{"compound": "sodium hexafluorozirconate(IV)", "space_group": "P6̄2m, no. 189", "method": "HSE03", "theoretical minimum direct band gap [eV]": 8.835}